First-principles data

| Formula | Case | Theory | Remark | Result |
|---|---|---|---|---|
| reaction Rh(CH2CHCH2)3* + H* → Rh(CH2CHCH2)2* + CH3CHCH2* on Rh(111) precovered with 5.1 H per nm² | 1.57 nm² cell | harmonic transition-state theory on RPBE//rev-vdW-DF2 | a lower path, on which other bonds change too, may exist; only an estimate, as no saddle converged; may be too fast, as any rise to the separated fragments isn't counted | log10 of the forward rate constant in s⁻¹ (200 °C, per site at unit coverages) 8.5; log10 of the forward rate constant in s⁻¹ (300 °C, per site at unit coverages) 9.2; log10 of the forward rate constant in s⁻¹ (400 °C, per site at unit coverages) 9.8 |
| reaction MoCpN(CO)2* → MoCp(CO)2* + N* on Mo(110) | - | harmonic transition-state theory on optB88-vdW//rev-vdW-DF2 | the same calculation in rev-vdW-DF2 missed its lab check on barriers; the saddle has no imaginary mode on a rigid slab | log10 of the forward rate constant in s⁻¹ (200 °C) 4.1; log10 of the forward rate constant in s⁻¹ (300 °C) 5.7; log10 of the forward rate constant in s⁻¹ (400 °C) 6.9; log10 of the backward rate constant in s⁻¹ (300 °C, per site at unit coverages) 6.9 |
| elementary step CH2C(CH)CH2* + * → CH2C(C)CH2* + H* on Ru(0001) | - | harmonic transition-state theory on r²SCAN+rVV10//rev-vdW-DF2 | the same calculation in rev-vdW-DF2 missed its lab check on barriers | log10 of the forward rate constant in s⁻¹ (200 °C) 11.2; log10 of the forward rate constant in s⁻¹ (300 °C) 11.6; log10 of the forward rate constant in s⁻¹ (400 °C) 11.8; log10 of the backward rate constant in s⁻¹ (300 °C, per site at unit coverages) 7.6 |
| reaction CH2NH2* → CH2* + NH2* on Si/Ti-terminated C54-TiSi2(131) (axes a < b < c) | - | harmonic transition-state theory on rev-vdW-DF2 | this method missed its lab check on barriers | log10 of the forward rate constant in s⁻¹ (200 °C) 5.3; log10 of the forward rate constant in s⁻¹ (300 °C) 6.7; log10 of the forward rate constant in s⁻¹ (400 °C) 7.7; log10 of the backward rate constant in s⁻¹ (300 °C, per site at unit coverages) -1.0 |